Computed values

AlCu₂InRh₂Ti₂ in P4̄m2, no. 115; r2SCAN meta-GGA; average volume of titanium atoms by Bader partitioning: 9.9 Å^3; average volume of rhodium atoms by Bader partitioning: 21.7 Å^3; average volume of copper atoms by Bader partitioning: 14.6 Å^3; average volume of indium atoms by Bader partitioning: 16.9 Å^3; average volume of aluminum atoms by Bader partitioning: 7.0 Å^3
C14H17FO4 in P-1; r2SCAN+rVV10; average volume of carbon atoms by Bader partitioning: 8.5 Å^3; average volume of hydrogen atoms by Bader partitioning: 5.9 Å^3; average volume of oxygen atoms by Bader partitioning: 15.1 Å^3; average volume of fluorine atoms by Bader partitioning: 14.6 Å^3
DyZn₁₂ in I4/mmm, no. 139; r2SCAN meta-GGA; average volume of dysprosium atoms by Bader partitioning: 17.3 Å^3; average volume of zinc atoms by Bader partitioning: 14.9 Å^3
F₈HgNa₂Pd in P2/m, no. 10; r2SCAN meta-GGA; average volume of sodium atoms by Bader partitioning: 8.3 Å^3; average volume of mercury atoms by Bader partitioning: 21.1 Å^3; average volume of palladium atoms by Bader partitioning: 10.3 Å^3; average volume of fluorine atoms by Bader partitioning: 15.7 Å^3
CsI₂K₂ORb in I4mm, no. 107; r2SCAN+rVV10; average volume of cesium atoms by Bader partitioning: 39.5 Å^3; average volume of rubidium atoms by Bader partitioning: 31.2 Å^3; average volume of potassium atoms by Bader partitioning: 21.5 Å^3; average volume of oxygen atoms by Bader partitioning: 21.2 Å^3; average volume of iodine atoms by Bader partitioning: 59.5 Å^3
MnO₈Se₂Tl in C2/m, no. 12; r2SCAN meta-GGA; average volume of thallium atoms by Bader partitioning: 31.0 Å^3; average volume of manganese atoms by Bader partitioning: 7.7 Å^3; average volume of selenium atoms by Bader partitioning: 8.6 Å^3; average volume of oxygen atoms by Bader partitioning: 15.9 Å^3
CaY2Cu6 in P6/mmm; r2SCAN meta-GGA; average volume of calcium atoms by Bader partitioning: 13.5 Å^3; average volume of yttrium atoms by Bader partitioning: 16.0 Å^3; average volume of copper atoms by Bader partitioning: 20.2 Å^3
Rb2PuBr2Cl4 in C2/m; r2SCAN+U; average volume of rubidium atoms by Bader partitioning: 30.2 Å^3; average volume of plutonium atoms by Bader partitioning: 18.2 Å^3; average volume of bromine atoms by Bader partitioning: 41.4 Å^3; average volume of chlorine atoms by Bader partitioning: 35.3 Å^3
NiPS in P2₁/c, no. 14; r2SCAN meta-GGA; average volume of nickel atoms by Bader partitioning: 10.3 Å^3; average volume of phosphorus atoms by Bader partitioning: 15.5 Å^3; average volume of sulfur atoms by Bader partitioning: 18.1 Å^3
BiTiGeO6 in P-31c; r2SCAN meta-GGA; average volume of bismuth atoms by Bader partitioning: 15.6 Å^3; average volume of titanium atoms by Bader partitioning: 6.8 Å^3; average volume of germanium atoms by Bader partitioning: 6.0 Å^3; average volume of oxygen atoms by Bader partitioning: 12.7 Å^3
CsBaNpBr6 in P-31c; r2SCAN+U; average volume of cesium atoms by Bader partitioning: 41.5 Å^3; average volume of barium atoms by Bader partitioning: 29.2 Å^3; average volume of neptunium atoms by Bader partitioning: 22.5 Å^3; average volume of bromine atoms by Bader partitioning: 45.5 Å^3
B₆Hf₂Nb in P6/mmm, no. 191; r2SCAN meta-GGA; average volume of hafnium atoms by Bader partitioning: 11.2 Å^3; average volume of niobium atoms by Bader partitioning: 12.0 Å^3; average volume of boron atoms by Bader partitioning: 8.7 Å^3
BaYON in Pca21; r2SCAN meta-GGA; average volume of barium atoms by Bader partitioning: 27.3 Å^3; average volume of yttrium atoms by Bader partitioning: 15.4 Å^3; average volume of oxygen atoms by Bader partitioning: 19.0 Å^3; average volume of nitrogen atoms by Bader partitioning: 22.3 Å^3
FFr₂H in I4₁/amd, no. 141; r2SCAN+rVV10; average volume of francium atoms by Bader partitioning: 42.4 Å^3; average volume of hydrogen atoms by Bader partitioning: 17.4 Å^3; average volume of fluorine atoms by Bader partitioning: 18.1 Å^3
Cs2UF8 in Imm2; r2SCAN meta-GGA; average volume of cesium atoms by Bader partitioning: 36.5 Å^3; average volume of uranium atoms by Bader partitioning: 13.0 Å^3; average volume of fluorine atoms by Bader partitioning: 15.9 Å^3
K3AtBr2 in P-3m1; r2SCAN+rVV10; average volume of potassium atoms by Bader partitioning: 22.5 Å^3; average volume of astatine atoms by Bader partitioning: 64.3 Å^3; average volume of bromine atoms by Bader partitioning: 49.3 Å^3
CuInSe2 in P-4m2; r2SCAN+rVV10; average volume of copper atoms by Bader partitioning: 15.5 Å^3; average volume of indium atoms by Bader partitioning: 21.1 Å^3; average volume of selenium atoms by Bader partitioning: 30.2 Å^3
Cu2Au12Zn5 in C2/m; r2SCAN meta-GGA; average volume of copper atoms by Bader partitioning: 12.4 Å^3; average volume of gold atoms by Bader partitioning: 19.4 Å^3; average volume of zinc atoms by Bader partitioning: 11.7 Å^3
Am₄N₅Y in I4/m, no. 87; r2SCAN meta-GGA; average volume of yttrium atoms by Bader partitioning: 13.4 Å^3; average volume of americium atoms by Bader partitioning: 17.9 Å^3; average volume of nitrogen atoms by Bader partitioning: 13.9 Å^3
Sr2CaNi7B2 in R-3m; r2SCAN meta-GGA; average volume of strontium atoms by Bader partitioning: 17.0 Å^3; average volume of calcium atoms by Bader partitioning: 11.8 Å^3; average volume of nickel atoms by Bader partitioning: 15.1 Å^3; average volume of boron atoms by Bader partitioning: 8.2 Å^3
Au₂Ca₃Si₃ in Cmcm, no. 63; r2SCAN meta-GGA; average volume of calcium atoms by Bader partitioning: 14.0 Å^3; average volume of gold atoms by Bader partitioning: 29.4 Å^3; average volume of silicon atoms by Bader partitioning: 25.4 Å^3
GaMg₈Pd₂ in Cm, no. 8; r2SCAN meta-GGA; average volume of magnesium atoms by Bader partitioning: 7.9 Å^3; average volume of palladium atoms by Bader partitioning: 50.6 Å^3; average volume of gallium atoms by Bader partitioning: 47.4 Å^3
TaMoCo6 in P-6m2; r2SCAN meta-GGA; average volume of tantalum atoms by Bader partitioning: 12.5 Å^3; average volume of molybdenum atoms by Bader partitioning: 13.2 Å^3; average volume of cobalt atoms by Bader partitioning: 11.4 Å^3
La2Pd3Cu in Pmm2; r2SCAN meta-GGA; average volume of lanthanum atoms by Bader partitioning: 21.8 Å^3; average volume of palladium atoms by Bader partitioning: 23.6 Å^3; average volume of copper atoms by Bader partitioning: 18.2 Å^3